Calculated properties

Formula; Symmetry; Method; Surface energy σ [J/m2]
LiMgGaP2 (011) surface; Fdd2, No. 43; DFT (r2SCAN); 0.70